Relaxed structures from a DFT study of interstitial O near the interface of SiO2 on Si(111)

They can include metastable forms and reference structures, such as a clean host or a free molecule. Learned potentials proposed many of the starting structures, and made any amorphous part.

A periodic cell (H6O86Si182), relaxed in r2SCAN:
274
Lattice="11.5491 0 0 0 13.3358 0 -0.2515 0.7446 30.4363" pbc="T T T"
Si 9.528 3.623 0.561
Si 7.618 0.191 0.659
Si 11.431 0.28 0.692
Si 1.937 3.447 0.746
Si 0.017 6.904 0.729
Si 3.743 6.926 0.732
Si 1.84 10.273 0.713
Si 5.594 10.338 0.678
Si 9.573 10.261 0.666
Si 3.769 0.383 0.788
Si 5.66 3.596 0.812
Si 7.599 6.855 0.836
Si 7.576 9.169 1.341
Si 7.633 2.458 1.388
Si 11.441 2.504 1.442
Si 1.839 12.515 1.437
Si 1.881 5.716 1.48
Si 9.595 5.809 1.472
Si 11.478 9.138 1.484
Si 3.742 9.15 1.508
Si 5.668 12.523 1.503
Si 9.542 12.466 1.489
Si 5.648 5.813 1.577
Si 3.807 2.498 1.75
Si 7.608 9.157 3.746
Si 7.638 2.469 3.78
Si 11.462 2.491 3.819
Si 1.863 5.772 3.845
Si 9.576 5.803 3.83
Si 11.469 9.14 3.836
Si 1.84 12.494 3.811
Si 9.545 12.476 3.839
Si 5.677 5.818 3.908
Si 3.766 9.149 3.856
Si 5.686 12.496 3.856
Si 3.785 2.485 4.04
Si 9.545 1.367 4.612
Si 7.634 4.695 4.595
Si 11.478 4.694 4.644
Si 1.841 8.013 4.609
Si 9.525 8.04 4.59
Si 5.704 8.056 4.626
Si 3.755 11.379 4.628
Si 7.614 11.36 4.602
Si 11.472 11.368 4.614
Si 1.817 1.36 4.657
Si 5.736 1.365 4.672
Si 3.769 4.718 4.724
Si 1.83 1.356 7.014
Si 5.726 1.36 7.015
Si 9.549 1.368 6.975
Si 3.777 4.71 7.05
Si 7.637 4.704 6.957
Si 11.48 4.701 6.993
Si 1.849 8.023 6.966
Si 5.709 8.049 6.984
Si 9.54 8.037 6.965
Si 3.768 11.374 6.99
Si 7.628 11.359 6.965
Si 11.471 11.367 6.972
Si 7.639 0.238 7.775
Si 11.453 0.242 7.789
Si 3.777 0.26 7.784
Si 1.843 3.585 7.786
Si 5.722 3.593 7.765
Si 9.548 3.592 7.757
Si 3.778 6.939 7.778
Si 7.621 6.923 7.772
Si 11.469 6.928 7.763
Si 1.837 10.246 7.751
Si 5.701 10.267 7.77
Si 9.549 10.255 7.768
Si 3.783 0.262 10.15
Si 1.851 3.589 10.132
Si 5.734 3.594 10.109
Si 9.553 3.599 10.108
Si -0.065 6.928 10.128
Si 3.783 6.928 10.126
Si 7.624 6.928 10.142
Si 1.837 10.241 10.104
Si 5.711 10.263 10.127
Si 9.555 10.26 10.136
Si 7.635 13.575 10.127
Si 11.454 13.578 10.147
Si -0.088 2.478 10.891
Si 3.801 2.512 10.887
Si 7.647 2.463 10.894
Si 1.862 5.81 10.917
Si 5.693 5.802 10.921
Si 9.557 5.821 10.906
Si -0.082 9.14 10.943
Si 3.772 9.153 10.879
Si 7.634 9.156 10.929
Si 1.844 12.458 10.884
Si 5.71 12.475 10.933
Si 9.529 12.472 10.966
Si -0.078 2.482 13.233
Si 3.818 2.539 13.233
Si 7.665 2.463 13.243
Si 3.774 9.15 13.216
Si 1.843 12.444 13.229
Si 1.879 5.806 13.279
Si 5.685 5.787 13.283
Si 9.572 5.825 13.259
Si -0.087 9.134 13.319
Si 7.646 9.159 13.296
Si 5.713 12.474 13.298
Si 9.509 12.483 13.34
Si 1.891 1.37 13.848
Si 5.714 1.39 14.007
Si -0.058 4.698 14.03
Si 7.649 4.687 13.977
Si 1.876 8.029 14.04
Si 5.696 8.034 13.963
Si 3.773 11.35 14.034
Si 9.575 1.385 14.118
Si 9.53 8.016 14.146
Si -0.106 11.376 14.063
Si 3.768 4.719 14.199
Si 7.597 11.349 14.199
Si 1.954 1.379 16.132
Si 5.697 1.357 16.341
Si 7.633 4.597 16.296
Si 5.654 8.048 16.275
Si -0.034 4.711 16.376
Si 1.924 8.037 16.386
Si 3.755 11.326 16.383
Si -0.104 11.435 16.416
Si 9.609 1.414 16.509
Si 9.734 8.096 16.53
Si 7.571 11.324 16.623
Si 3.771 4.733 16.652
Si 3.788 13.56 17.041
Si 1.785 10.264 17.102
Si 0.096 13.674 17.063
Si 1.808 3.474 17.163
Si 5.753 3.542 17.19
Si 0.072 6.911 17.183
Si 7.61 13.639 17.161
Si 9.599 3.678 17.259
Si 7.187 6.649 17.296
Si 3.836 7.056 17.32
Si 5.569 10.147 17.306
Si 9.587 10.285 17.319
O 8.597 7.423 17.529
H 3.756 13.612 18.522
O 0.552 0.474 18.652
O 1.504 3.025 18.741
O 1.644 10.272 18.731
O 7.408 0.543 18.782
O 6.073 3.67 18.818
O 6.524 6.296 18.759
O 9.721 3.875 18.901
O 4.035 7.463 18.931
O 5.222 9.84 18.913
O 9.611 10.043 18.966
Si 0.153 6.802 19.53
Si 1.184 1.661 19.559
Si 6.419 4.984 19.715
Si 4.496 8.725 19.877
H 1.174 5.816 19.953
O 10.224 6.259 20.035
O 0.577 8.271 20.134
O 7.921 11.677 20.079
Si 8.011 13.285 20.141
Si 9.475 4.816 20.213
Si 1.586 9.551 20.168
O 2.531 1.133 20.275
O 9.541 13.755 20.309
O 7.87 4.879 20.421
Si 8.882 10.407 20.365
O 3.117 9.213 20.574
O 0.096 1.925 20.719
O 5.195 5.116 20.772
O 7.965 9.233 20.99
O 5.51 8.456 21.135
O 1.053 10.647 21.216
Si 10.612 0.891 21.416
O 7.204 13.841 21.389
O 4.766 1.441 21.546
O 9.981 10.764 21.479
O 10.069 4.179 21.558
Si 3.166 1.509 21.702
O -0.157 12.919 21.945
Si 6.712 9.13 22.015
Si -0.16 11.306 22.031
O 2.705 3.006 22.136
Si 6.024 0.887 22.381
Si 5.111 5.407 22.361
O 9.938 1.762 22.611
O 1.355 6.92 22.613
O 6.321 10.589 22.604
O 6.575 6.007 22.673
O 3.887 6.397 22.778
O 2.651 13.812 22.849
Si 10.382 3.312 22.872
H 0.6 7.377 22.99
O 0.383 3.329 23.231
O 5.561 12.957 23.24
O 5.023 4.067 23.262
O 6.597 1.992 23.395
O 7.125 8.339 23.386
Si 1.944 3.393 23.523
Si 2.494 6.367 23.626
O -0.017 10.855 23.562
Si 6.035 11.559 23.861
Si 7.005 6.841 23.976
O 2.3 4.84 24.077
Si 5.98 3.208 24.234
O 9.677 3.958 24.159
Si 2.277 0.731 24.414
O 8.405 6.283 24.599
O 2.364 2.323 24.664
O 0.756 13.628 24.683
O 4.814 11.051 24.784
O 7.32 11.777 24.84
O 7.21 4.02 24.859
O 2.289 10.893 24.933
H 9.863 13.096 24.854
O 5.785 6.611 25.04
O 2.374 7.171 25.035
Si 0.708 10.6 24.97
Si 8.63 4.734 25.08
O 0.569 9.038 25.307
O 3.315 13.257 25.351
O 5.078 2.706 25.472
Si 3.543 11.667 25.57
Si 11.103 13.082 25.625
Si 1.46 7.957 26.11
O 0.01 11.573 26.057
Si 7.517 12.001 26.437
O 9.088 4.669 26.63
Si 5.718 6.267 26.628
O 7.467 13.569 26.83
O 8.923 11.331 26.894
O 10.917 13.993 26.936
Si 5.094 3.23 27.001
O 5.768 4.705 27.03
O 0.331 7.143 26.965
O 7.033 7.02 27.147
O 2.459 8.614 27.206
O 6.351 11.259 27.243
O 3.751 11.438 27.162
O 4.352 6.814 27.26
O 3.619 3.312 27.62
O 8.495 2.409 27.802
O 10.936 3.17 27.82
O 10.612 9.388 27.783
O 1.55 1.756 27.914
O 5.927 2.164 27.876
Si 9.417 3.718 27.9
Si 7.312 1.352 27.989
Si -0.051 1.664 28.042
Si 3.753 8.09 28.026
O 4.889 9.232 28.045
Si 5.009 10.839 27.995
O 9.456 7.063 28.102
Si 10.893 7.803 28.075
Si 9.29 10.29 28.077
O 8.05 9.249 28.228
Si 7.954 7.637 28.285
Si 2.664 2.616 28.706
O 9.204 4.442 29.337
O 11.068 1.075 29.484
O 0.007 7.635 29.532
O 3.369 7.671 29.526
O 9.453 11.112 29.455
O 5.064 11.376 29.509
O 7.379 14.023 29.458
O 3.489 1.554 29.622
O 1.953 3.791 29.588
O 7.252 7.234 29.667
H 1.602 10.977 29.656
H 5.24 4.367 29.769

A periodic cell (H6O86Si182), relaxed in r2SCAN:
274
Lattice="11.5491 0 0 0 13.3358 0 -0.2515 0.7446 30.4363" pbc="T T T"
Si 9.554 3.624 0.533
Si 7.612 0.193 0.644
Si 11.43 0.278 0.691
Si 1.964 3.444 0.702
Si 0.027 6.897 0.72
Si 3.746 6.941 0.737
Si 9.578 10.248 0.663
Si 1.853 10.273 0.72
Si 5.585 10.32 0.68
Si 3.78 0.386 0.762
Si 5.679 3.602 0.795
Si 7.616 6.848 0.84
Si 7.58 9.164 1.34
Si 7.654 2.464 1.367
Si 11.467 2.508 1.42
Si 1.849 12.521 1.426
Si 1.895 5.711 1.468
Si 9.611 5.803 1.474
Si 11.49 9.134 1.481
Si 3.744 9.152 1.542
Si 5.67 12.516 1.49
Si 9.54 12.461 1.475
Si 5.655 5.818 1.569
Si 3.826 2.501 1.727
Si 7.624 9.165 3.746
Si 7.661 2.483 3.763
Si 11.487 2.505 3.801
Si 1.884 5.781 3.837
Si 9.598 5.811 3.831
Si 11.489 9.148 3.836
Si 1.859 12.507 3.804
Si 5.701 12.505 3.848
Si 9.56 12.483 3.83
Si 5.694 5.829 3.903
Si 3.783 9.161 3.88
Si 3.805 2.499 4.02
Si 1.84 1.375 4.648
Si 9.569 1.379 4.595
Si 7.653 4.707 4.59
Si 11.502 4.704 4.641
Si 1.859 8.02 4.616
Si 5.724 8.065 4.634
Si 9.544 8.05 4.591
Si 3.773 11.396 4.636
Si 7.63 11.371 4.601
Si 11.493 11.379 4.611
Si 5.758 1.381 4.656
Si 3.789 4.729 4.721
Si 1.858 1.38 7.007
Si 5.753 1.388 7.004
Si 9.577 1.387 6.96
Si -0.04 4.719 6.991
Si 7.663 4.725 6.955
Si 1.878 8.041 6.973
Si 5.737 8.068 6.992
Si 9.567 8.056 6.969
Si -0.047 11.385 6.974
Si 3.795 11.398 6.998
Si 7.653 11.378 6.967
Si 3.802 4.733 7.051
Si 9.576 3.611 7.748
Si 3.808 0.29 7.78
Si 7.666 0.264 7.765
Si 11.481 0.266 7.782
Si 1.871 3.607 7.793
Si 5.749 3.62 7.769
Si -0.049 6.947 7.764
Si 7.65 6.943 7.781
Si 3.808 6.961 7.792
Si 1.87 10.264 7.766
Si 5.728 10.289 7.78
Si 9.578 10.277 7.771
Si -0.061 0.273 10.141
Si 3.821 0.299 10.145
Si 7.667 0.27 10.118
Si 1.885 3.62 10.142
Si 5.763 3.636 10.119
Si 9.589 3.626 10.098
Si -0.022 6.956 10.126
Si 3.822 6.962 10.146
Si 1.882 10.263 10.127
Si 5.746 10.293 10.14
Si 9.593 10.288 10.141
Si 7.661 6.957 10.153
Si -0.056 2.508 10.896
Si 3.837 2.547 10.901
Si 7.68 2.5 10.885
Si 1.904 5.84 10.934
Si 9.603 5.847 10.894
Si 3.822 9.181 10.927
Si 7.671 9.187 10.938
Si 1.884 12.495 10.873
Si 5.745 12.514 10.935
Si 5.731 5.842 10.954
Si -0.045 9.163 10.953
Si 9.562 12.507 10.959
Si -0.041 2.52 13.242
Si 7.706 2.48 13.237
Si 9.646 5.868 13.242
Si 1.889 12.487 13.21
Si 3.857 2.587 13.251
Si 1.93 5.851 13.302
Si 5.723 5.851 13.332
Si -0.043 9.153 13.328
Si 3.847 9.18 13.281
Si 7.696 9.203 13.303
Si 5.757 12.516 13.3
Si 9.542 12.513 13.33
Si 1.93 1.411 13.853
Si 7.718 4.745 13.947
Si 5.757 1.439 14.024
Si -0.056 11.41 14.022
Si 3.814 11.408 14.041
Si 9.611 1.416 14.125
Si -0.002 4.731 14.052
Si 1.929 8.072 14.079
Si 5.79 8.088 14.079
Si 3.814 4.76 14.245
Si 9.565 8.042 14.155
Si 7.634 11.392 14.213
Si 1.95 1.428 16.136
Si 7.767 4.49 16.226
Si -0.12 11.429 16.349
Si 5.757 1.463 16.36
Si 0.06 4.789 16.404
Si 1.955 8.099 16.429
Si 5.795 8.153 16.421
Si 3.762 11.453 16.382
Si 9.589 1.459 16.517
Si 9.557 7.966 16.537
Si 7.595 11.353 16.631
Si 3.799 4.808 16.714
Si 0.094 13.673 17.037
Si 1.812 10.353 17.103
Si 3.814 13.684 17.053
Si 1.841 3.487 17.232
Si 5.836 3.705 17.225
Si 0.039 7 17.204
Si 7.612 13.656 17.213
Si 9.717 3.756 17.288
Si 9.614 10.235 17.28
Si 5.537 10.29 17.349
Si 3.934 7.148 17.387
Si 7.586 7.736 17.94
H 3.784 13.737 18.532
O 0.527 13.762 18.622
O 7.034 6.372 18.701
O 1.699 10.341 18.724
O 1.474 2.972 18.776
O 6.23 3.852 18.818
O 7.346 13.782 18.827
O 9.773 3.943 18.916
O 5.087 10.011 18.928
O 9.925 10.17 18.885
O 4.168 7.529 18.992
O 7.814 8.949 18.962
Si 0.187 6.874 19.537
Si 1.128 1.591 19.579
Si 6.636 5.157 19.712
H 1.203 5.87 19.927
Si 4.506 8.848 19.932
O 7.865 11.456 19.896
O 10.249 6.336 20.031
O 0.606 8.334 20.133
Si 8.776 10.087 20.133
Si 7.94 13.041 20.141
Si 1.584 9.641 20.172
O 2.462 1.038 20.292
Si 9.579 4.863 20.258
O 9.42 13.653 20.346
O 7.988 4.888 20.558
O 3.097 9.26 20.608
O 0.004 1.816 20.704
O 5.343 5.366 20.671
O 5.53 8.58 21.166
O 1.028 10.742 21.187
O 9.927 10.672 21.255
Si 10.488 0.828 21.439
O 8.078 9.183 21.351
O 7.088 13.485 21.419
O 4.727 1.295 21.512
O 10.292 4.219 21.53
Si 3.134 1.398 21.709
Si 11.233 11.229 21.949
O 11.208 12.859 22.042
O 2.704 2.908 22.13
Si 6.702 9.194 22.148
Si 5.168 5.507 22.281
Si 5.991 0.787 22.376
O 9.846 1.815 22.572
O 1.324 6.848 22.596
O 6.254 10.681 22.622
O 6.591 6.14 22.692
O 3.882 6.404 22.722
Si 10.418 3.318 22.859
O 2.615 13.726 22.871
H 0.618 7.376 22.976
O 5.107 4.096 23.071
O 6.621 2.001 23.229
O 0.394 3.196 23.294
O 5.495 13.022 23.43
Si 1.965 3.317 23.523
O -0.12 10.704 23.474
Si 2.497 6.321 23.584
O 6.92 8.445 23.6
Si 5.977 11.573 23.927
O 2.341 4.781 24.013
Si 6.014 3.22 24.082
O 9.708 4.081 24.082
Si 6.935 6.904 24.062
Si 2.248 0.674 24.433
O 2.398 2.265 24.673
O 8.348 6.338 24.654
O 0.712 13.621 24.695
O 7.239 4.005 24.754
O 4.766 11.004 24.829
Si 0.637 10.529 24.874
O 2.221 10.862 24.879
O 7.286 11.735 24.88
H 9.809 13.113 24.855
Si 8.625 4.769 25.035
O 2.369 7.103 25.007
O 5.711 6.538 25.085
O 5.08 2.743 25.317
O 0.559 8.971 25.269
O 3.249 13.196 25.402
Si 3.466 11.6 25.58
Si 11.059 13.037 25.607
O -0.067 11.502 25.961
Si 1.462 7.907 26.076
Si 7.509 11.974 26.461
O 9.079 4.642 26.586
Si 5.69 6.188 26.667
O 7.546 13.545 26.831
Si 5.071 3.161 26.881
O 8.905 11.279 26.9
O 5.773 4.618 27.018
O 0.342 7.104 26.959
O 10.909 13.891 26.966
O 7.008 6.949 27.174
O 2.477 8.562 27.16
O 3.679 11.352 27.174
O 6.315 11.304 27.295
O 4.338 6.718 27.35
O 3.594 3.236 27.513
O 5.865 2.047 27.73
O 8.418 2.446 27.831
O 10.9 3.105 27.759
O 10.611 9.352 27.776
O 1.527 1.719 27.926
Si 9.404 3.708 27.868
Si 7.285 1.33 27.96
Si -0.074 1.613 28.029
Si 3.755 8.058 28.016
O 4.913 9.181 27.983
Si 4.971 10.797 27.987
O 9.456 7.027 28.074
Si 10.895 7.766 28.059
Si 9.284 10.242 28.074
O 8.04 9.204 28.218
Si 7.953 7.59 28.278
Si 2.668 2.594 28.658
O 9.254 4.449 29.31
O 7.322 14.032 29.446
O 11.039 1.07 29.489
O 1.992 3.795 29.543
O -0.002 7.605 29.524
O 3.349 7.739 29.537
O 9.451 11.067 29.454
O 4.991 11.295 29.518
O 3.506 1.558 29.597
H 5.261 4.372 29.75
O 7.28 7.2 29.68
H 1.632 10.965 29.665

A periodic cell (H6O86Si182), relaxed in r2SCAN:
274
Lattice="11.5491 0 0 0 13.3358 0 -0.2515 0.7446 30.4363" pbc="T T T"
Si 9.54 3.625 0.55
Si 7.643 0.189 0.663
Si 11.441 0.279 0.694
Si 1.948 3.445 0.735
Si 0.027 6.907 0.725
Si 3.751 6.93 0.733
Si 1.85 10.275 0.712
Si 5.6 10.335 0.676
Si 9.579 10.257 0.664
Si 3.78 0.38 0.788
Si 5.672 3.599 0.806
Si 7.607 6.86 0.835
Si 7.583 9.17 1.343
Si 7.646 2.461 1.38
Si 11.452 2.506 1.435
Si 1.85 12.516 1.437
Si 1.891 5.715 1.472
Si 9.604 5.811 1.464
Si 11.488 9.14 1.481
Si 3.75 9.152 1.511
Si 5.683 12.523 1.491
Si 9.559 12.46 1.496
Si 5.657 5.815 1.575
Si 3.819 2.5 1.742
Si 7.62 9.162 3.746
Si 7.652 2.474 3.773
Si 11.475 2.495 3.812
Si 1.876 5.775 3.837
Si 9.589 5.807 3.822
Si 11.482 9.145 3.833
Si 1.853 12.499 3.809
Si 5.702 12.502 3.846
Si 9.562 12.477 3.842
Si 5.689 5.822 3.904
Si 3.78 9.155 3.856
Si 3.798 2.491 4.032
Si 9.559 1.371 4.605
Si 7.647 4.7 4.589
Si 11.491 4.699 4.635
Si 1.855 8.016 4.602
Si 9.539 8.044 4.585
Si 5.716 8.06 4.623
Si 3.772 11.388 4.62
Si 7.627 11.366 4.598
Si 11.489 11.371 4.615
Si 1.83 1.366 4.651
Si 5.75 1.37 4.664
Si 3.782 4.722 4.719
Si 1.845 1.365 7.008
Si 5.741 1.369 7.008
Si 9.564 1.373 6.966
Si -0.053 4.707 6.983
Si 3.791 4.718 7.045
Si 7.652 4.71 6.95
Si 1.867 8.03 6.958
Si 9.556 8.044 6.959
Si 5.724 8.056 6.979
Si 3.788 11.386 6.977
Si 7.642 11.368 6.96
Si 11.489 11.374 6.969
Si 9.565 3.597 7.745
Si 1.862 10.255 7.737
Si 7.654 0.247 7.769
Si 3.792 0.27 7.778
Si 11.469 0.251 7.783
Si 1.858 3.593 7.782
Si 5.738 3.602 7.761
Si -0.061 6.934 7.751
Si 3.795 6.947 7.775
Si 7.637 6.93 7.765
Si 5.715 10.276 7.762
Si 9.564 10.264 7.759
Si -0.078 0.251 10.142
Si 3.798 0.274 10.145
Si 7.651 0.251 10.12
Si 1.867 3.599 10.128
Si 5.751 3.605 10.106
Si 9.572 3.604 10.093
Si -0.041 6.937 10.112
Si 3.803 6.938 10.123
Si 7.642 6.936 10.133
Si 1.87 10.255 10.086
Si 5.725 10.276 10.117
Si 9.573 10.273 10.124
Si -0.071 2.488 10.888
Si 3.817 2.524 10.884
Si 7.667 2.475 10.887
Si 1.883 5.819 10.912
Si 5.712 5.813 10.92
Si 9.58 5.827 10.881
Si -0.05 9.157 10.903
Si 3.795 9.162 10.882
Si 7.649 9.168 10.91
Si 1.861 12.467 10.88
Si 5.726 12.488 10.927
Si 9.545 12.483 10.959
Si -0.062 2.491 13.232
Si 7.687 2.475 13.235
Si 3.836 2.554 13.23
Si 9.602 5.83 13.228
Si 3.8 9.161 13.224
Si 1.858 12.455 13.226
Si 1.902 5.818 13.276
Si 5.71 5.803 13.284
Si -0.038 9.162 13.263
Si 7.658 9.175 13.271
Si 5.728 12.49 13.292
Si 9.523 12.494 13.334
Si 1.909 1.381 13.844
Si 5.735 1.409 13.998
Si -0.034 4.709 14.026
Si 7.68 4.702 13.967
Si 1.896 8.043 14.036
Si 5.722 8.047 13.981
Si 9.583 8.047 14.032
Si 3.79 11.366 14.031
Si 9.591 1.394 14.121
Si -0.094 11.383 14.056
Si 3.792 4.732 14.201
Si 7.608 11.358 14.186
Si 1.951 1.361 16.128
Si 5.735 1.426 16.332
Si 7.705 4.692 16.294
Si 5.741 8.037 16.308
Si -0.006 4.723 16.375
Si 1.931 8.045 16.387
Si 9.636 8.035 16.388
Si 3.764 11.358 16.381
Si 11.405 11.381 16.415
Si 9.62 1.419 16.516
Si 7.559 11.334 16.61
Si 3.79 4.735 16.66
Si 7.676 6.917 17.003
Si 3.824 13.604 17.034
Si 1.789 10.28 17.089
Si 0.089 13.633 17.057
Si 1.82 3.46 17.164
Si 5.815 3.632 17.186
Si 0.017 6.939 17.169
Si 7.614 13.649 17.151
Si 9.628 3.692 17.253
Si 3.873 7.052 17.33
Si 5.566 10.154 17.301
Si 9.52 10.197 17.297
H 3.786 13.657 18.515
O 0.56 13.777 18.64
O 1.498 3.002 18.736
O 7.718 6.877 18.699
O 1.661 10.305 18.719
O 7.378 0.524 18.772
O 6.132 3.708 18.817
O 9.736 3.913 18.894
O 3.98 7.477 18.944
O 5.218 9.835 18.906
O 9.556 9.942 18.941
O 6.364 6.411 19.077
Si 0.148 6.843 19.516
Si 1.171 1.636 19.55
Si 6.429 4.926 19.843
H 1.193 5.866 19.901
Si 4.483 8.734 19.88
O 7.914 11.639 20.035
O 10.239 6.287 20.053
O 0.572 8.314 20.115
Si 7.989 13.246 20.118
Si 9.505 4.835 20.219
Si 1.589 9.588 20.157
O 2.511 1.115 20.283
Si 8.865 10.365 20.346
O 9.52 13.718 20.277
O 7.9 4.833 20.487
O 3.111 9.245 20.578
O 0.063 1.9 20.691
O 5.172 4.921 20.868
O 7.955 9.218 21.018
O 5.48 8.473 21.151
O 1.055 10.694 21.196
Si 10.568 0.883 21.393
O 9.987 10.749 21.428
O 7.182 13.782 21.377
O 4.756 1.431 21.533
O 10.157 4.202 21.544
Si 3.158 1.503 21.701
Si 6.691 9.128 22.027
Si -0.177 11.31 22.015
O 11.34 12.924 21.97
O 2.702 3.006 22.132
Si 6.015 0.874 22.366
Si 5.067 5.337 22.431
O 9.853 1.776 22.549
O 1.342 6.996 22.605
O 6.324 10.595 22.615
O 6.527 5.975 22.688
Si 10.378 3.293 22.849
O 3.843 6.345 22.782
O 2.651 13.813 22.858
H 0.599 7.47 22.986
O 0.365 3.162 23.247
O 6.601 2.001 23.35
O 5.547 12.965 23.254
O 4.973 4.052 23.406
O 7.089 8.319 23.391
Si 1.92 3.364 23.517
O -0.029 10.831 23.54
Si 2.442 6.367 23.615
Si 6.029 11.565 23.868
O 2.162 4.845 24.034
Si 6.976 6.823 23.978
O 9.692 3.98 24.126
Si 5.998 3.159 24.277
Si 2.295 0.737 24.427
O 8.383 6.271 24.589
O 2.41 2.332 24.668
O 0.772 13.645 24.705
O 4.811 11.043 24.788
O 7.315 11.791 24.844
H 9.873 13.118 24.837
O 7.236 3.98 24.871
Si 0.701 10.595 24.95
O 2.281 10.902 24.917
O 2.362 7.145 25.04
Si 8.642 4.728 25.069
O 5.766 6.597 25.052
O 0.577 9.034 25.297
O 3.326 13.253 25.361
O 5.161 2.59 25.529
Si 3.537 11.66 25.57
Si 11.106 13.086 25.62
O -0.003 11.568 26.032
Si 1.458 7.95 26.108
Si 7.51 12.014 26.44
O 9.122 4.672 26.613
Si 5.711 6.241 26.636
O 7.456 13.582 26.834
O 8.917 11.345 26.896
O 10.909 13.977 26.944
Si 5.114 3.188 27.031
O 5.761 4.674 27.016
O 0.325 7.145 26.964
O 7.034 6.983 27.153
O 2.466 8.602 27.197
O 6.343 11.27 27.243
O 3.738 11.419 27.161
O 4.351 6.787 27.282
O 3.623 3.278 27.608
O 8.499 2.42 27.778
O 10.946 3.16 27.817
O 10.604 9.391 27.771
O 1.55 1.736 27.913
Si 9.433 3.721 27.888
Si 7.331 1.353 28.007
Si -0.051 1.651 28.042
O 5.94 2.167 27.965
Si 3.758 8.082 28.023
O 4.9 9.219 28.022
Si 5.004 10.829 27.989
O 9.455 7.064 28.108
Si 10.889 7.808 28.074
Si 9.281 10.289 28.067
O 8.04 9.245 28.194
Si 7.95 7.632 28.278
Si 2.664 2.598 28.701
O 9.216 4.442 29.326
O 11.068 1.07 29.487
O 0.011 7.648 29.527
O 3.372 7.688 29.528
O 9.443 11.098 29.453
O 5.058 11.357 29.506
O 7.446 14.01 29.465
O 3.488 1.54 29.62
O 1.961 3.781 29.578
O 7.25 7.249 29.666
H 1.616 10.98 29.655
H 5.25 4.378 29.763
